First-principles data

We ran DFT (PBEsol) on AlGaNi2 (Fm-3m) and found that its near-Fermi-level density of states (DOS, window half-width ≈ 0.2 eV) is 0.423 states/eV per atom, its avg. Fermi velocity vF is 7.166 10⁵ m/s, its direction-averaged Drude plasma frequency is 7.268 eV and its orientationally averaged ρλ figure of merit is 7.152 10⁻¹⁶ Ω m².

When rocksalt MgSe (+2.4% [001] uniaxial strain) is calculated with DFT (r2SCAN), the low-frequency dielectric constant is 19.7.

We ran DFT (PBEsol) on Mn3Sn2Ti6Tl (Cmmm) and found that its formation enthalpy is -0.23 eV atom⁻¹.

When NbPtSi2 (P4/nmm) (with the lattice vectors of NbNiSi2) is calculated with DFT (PBEsol), the near-Fermi-level density of states (DOS, window half-width ≈ 0.2 eV) is 0.445 states/eV per atom.

When SiC (C2/m) (-3.6% uniaxial strain along [100], other dimensions held) is calculated with PBE0, the total energy per atom referenced to zero strain is 21.31 meV/atom and the axial stress under uniaxial loading (tensile positive) is -18.07 GPa.

We ran RPA@PBEsol on CrRh (P4/mmm) (remark: doubtful: it includes the strain energy of another functional's geometry) and found that its formation enthalpy is -0.10 eV atom⁻¹.

When Ba2Au3Pb (Pmm2) (on the lattice of Ba2Au3Ge) is calculated with DFT (r2SCAN), the computed band gap Eg is 0.00 eV.

When GaO3Sc (Pcca) is calculated with HSEsol+SOC, the computed band gap Eg is 5.38 eV.

When BeCd2MgSeTe3 (Cm) is calculated with DFT (r2SCAN), the formation enthalpy is -0.69 eV atom⁻¹.

We ran hybrid DFT (HSE06) on NiPdTi4 (Cmmm) (with the lattice vectors of Ti4PdAu) and found that its near-Fermi-level density of states (DOS, window half-width ≈ 0.2 eV) is 0.620 states/eV per atom.

We ran DFT (r2SCAN) on AlGaIr2 (Fm-3m) and found that its electron-phonon resistivity at 300 K is 7.7 μΩ-cm.

When Pt2S2Se4Ti (P3m1) (external pressure of 1 GPa) is calculated with DFT (LDA), the near-Fermi-level density of states (DOS, window half-width ≈ 0.2 eV) is 0.293 states/eV per atom.

When In2Te5 (I4/m) is calculated with DFT (PBEsol) (remark: doubtful), the low-frequency dielectric constant is 24.6.

We ran SCAN on F6MnRb2V (Fm-3m) and found that its mean atomic volume is 14.7 Å³/atom.

When Cu2SbSn (R-3m) (with the lattice vectors of Au2SnSb) is calculated with DFT (LDA), the near-Fermi-level density of states (DOS, window half-width ≈ 0.2 eV) is 0.496 states/eV per atom and the avg. Fermi velocity vF is 8.349 10⁵ m/s.

We ran TM on InB3Sb2As2 (Amm2) (-4.5% biaxial strain in the (001) plane) (remark: doubtful: it relaxed to a cell whose proportions differ from the given one's by over 8%) and found that its mean atomic volume is 17.8 Å³/atom.

When AlAsIn3N2P (Cm) is calculated with DFT (r2SCAN), the crystal density is 5.380 g cm⁻³, the mean nearest-neighbour distance is 2.164 Å, the a-axis lattice constant is 12.68 Å, the lattice constant b is 3.772 Å, the c lattice constant is 6.623 Å and the β (conventional cell) is 99.98 °.

We ran DFT (PBEsol) on YScCS (P-6m2) and found that its lowest ω_opt(Γ) (< 0 if imaginary) is 82.93 cm^-1.

When CdZn2S3 (I-4m2) is calculated with GW (G₀W₀@PBE), the computed lowest direct bandgap is 2.620 eV.

We ran DFT (PBEsol) on Cd2MgO3 (P-3m1) and found that its elastic tensor component C33 is 253.0 GPa, its elastic tensor component C44 is 58.86 GPa, its VRH Poisson's ratio is 0.316, its polycrystalline longitudinal sound velocity is 5.748 km s⁻¹, its vt (polycrystal) is 2.982 km s⁻¹ and its ΘD (elastic) is 436.2 K.

We ran vdW-DF3-opt2 on CrF6 (R-3) (external pressure of 2 GPa) and found that its lowest ω_opt(Γ) (< 0 if imaginary) is 115.3 cm^-1.

When AsAuCa2 (Fm-3m) is calculated with hybrid DFT (HSE06), the computed band gap Eg is 0.40 eV.

We ran DFT (LDA) on LaO8V2Y (I-4) and found that its formation enthalpy is -3.29 eV atom⁻¹.

When Fe3GaSi2 (P6/mmm) (biaxially strained by -1.6% in the (0001) plane) is calculated with hybrid DFT (HSE06), the net magnetization is 0.00 μB per atom.

When Al2C2HfTi3 (P3m1) is calculated with OFR2, the formation enthalpy is -0.78 eV atom⁻¹.

When Cu2Ga3Sr (P6/mmm) is calculated with DFT (r2SCAN), the near-Fermi-level density of states (DOS, window half-width ≈ 0.2 eV) is 0.268 states/eV per atom, the direction-averaged Drude plasma frequency is 6.097 eV, the free-carrier plasma energy in the ab plane is 6.103 eV, the Drude ħω_p (c-axis component) is 6.084 eV, the orientationally averaged ρλ figure of merit is 13.33 10⁻¹⁶ Ω m² and the basal-plane ρλ is 13.22 10⁻¹⁶ Ω m².

When RhAl (Cmme) is calculated with hybrid DFT (HSE06), the near-Fermi-level density of states (DOS, window half-width ≈ 0.2 eV) is 0.381 states/eV per atom.

We ran hybrid DFT (HSE06) on Cd2SSe4TeZn4 (P1) (remark: doubtful: it includes the strain energy of another functional's geometry) and found that its ΔH_mix relative to CdZn2SSe2 (Cm) and CdZn2TeSe2 (Cm) is 6.929 meV/atom.

We ran DFT (r2SCAN) on Mg2Pd3Sb (P-3m1) (biaxially strained by +2.4% in the (0001) plane) and found that its strain component in the direction normal to (0001) is -1.552 %.

We ran PET-OMat-S (machine-learned potential) on TaPt8 (I4/mmm) (-0.8% uniaxial strain along [100]) and found that its total energy per atom referenced to zero strain is 0.734 meV/atom and its axial stress under uniaxial loading (tensile positive) is -1.913 GPa.

We ran hybrid DFT (HSE06) on In2SY2 (R-3m) and found that its lowest ω_opt(Γ) (< 0 if imaginary) is 46.23 cm^-1.

We ran DFT (PBEsol) on CHfInSc2 (P4/mmm) (+1% [110] uniaxial strain) and found that its mean atomic volume is 18.1 Å³/atom.